Calculated properties

We ran r2SCAN+rVV10 on LiSrPuSe3 (P21/m) and found that its Pu-projected spin moment magnitude from a calculation with spin-orbit coupling is 4.62 μ_B and its total spin magnetization with SOC is 4.84 μB per formula unit.
We ran r2SCAN meta-GGA on LiPd6Pt (Fm-3m) and found that its Pd-projected spin moment magnitude from a calculation with spin-orbit coupling is 0.16 μ_B, its Pt-projected spin moment magnitude from a calculation with spin-orbit coupling is 0.11 μ_B and its total spin magnetization with SOC is 1.02 μB per formula unit.
We ran r2SCAN meta-GGA on La4Co2Sn5 (C2/m) and found that its Co-projected spin moment magnitude from a calculation with spin-orbit coupling is 1.67 μ_B.
We ran r2SCAN+rVV10 on Cs2NaPuBr6 (Fm-3m) and found that its Pu-projected spin moment magnitude from a calculation with spin-orbit coupling is 4.61 μ_B.
When the cesium tungsten fluoride Cs₃WF₇ (P4/mbm) is calculated with r2SCAN+U, the W-projected spin moment magnitude from a calculation with spin-orbit coupling is 0.89 μ_B and the total spin magnetization with SOC is 1.94 μB per formula unit.
We ran r2SCAN meta-GGA on MnTa₄C₂S₄ (P2/m) and found that its Mn-projected spin moment magnitude from a calculation with spin-orbit coupling is 4.15 μ_B.
We ran r2SCAN+rVV10 on the sodium neptunium plutonium selenide Na₃Np₂PuSe₆ (C2/m) and found that its Np-projected spin moment magnitude from a calculation with spin-orbit coupling is 3.56 μ_B, its Pu-projected spin moment magnitude from a calculation with spin-orbit coupling is 4.72 μ_B and its total spin magnetization with SOC is 12.61 μB per formula unit.
When the Ta-Mn-Al compound Ta₂MnAl₃ (P6₃/mmc) is calculated with r2SCAN meta-GGA, the Mn-projected spin moment magnitude from a calculation with spin-orbit coupling is 2.96 μ_B.
We ran r2SCAN meta-GGA on the potassium rhenium fluoride K₃ReF₈ (P6₃mc) and found that its Re-projected spin moment magnitude from a calculation with spin-orbit coupling is 0.95 μ_B.
When Rb3Li2NpCl9 (P-3m1) is calculated with r2SCAN+U, the Np-projected spin moment magnitude from a calculation with spin-orbit coupling is 2.72 μ_B and the total spin magnetization with SOC is 2.87 μB per formula unit.
We ran r2SCAN+U on the potassium uranium chloride K₅U₂Cl₁₂ (C2/m) and found that its U-projected spin moment magnitude from a calculation with spin-orbit coupling is 2.20 μ_B and its total spin magnetization with SOC is 4.77 μB per formula unit.
When the thallium copper gallium fluoride TlCuGaF₆ (C2) is calculated with r2SCAN+U, the Cu-projected spin moment magnitude from a calculation with spin-orbit coupling is 0.81 μ_B and the total spin magnetization with SOC is 1.00 μB per formula unit.
We ran r2SCAN+rVV10 on Cs₂NpO₂Br₄ (C2/m) and found that its Np-projected spin moment magnitude from a calculation with spin-orbit coupling is 0.77 μ_B.
When Rb2CeSnTe4 (P2/m) is calculated with r2SCAN+rVV10, the Ce-projected spin moment magnitude from a calculation with spin-orbit coupling is 0.74 μ_B and the total spin magnetization with SOC is 0.48 μB per formula unit.
When CaPuO4 (R-3m) is calculated with r2SCAN+U, the Pu-projected spin moment magnitude from a calculation with spin-orbit coupling is 1.87 μ_B.
We ran r2SCAN meta-GGA on the V-Mn-Ir compound V₃MnIr₄ (Cmmm) and found that its Mn-projected spin moment magnitude from a calculation with spin-orbit coupling is 3.27 μ_B and its total spin magnetization with SOC is 0.61 μB per formula unit.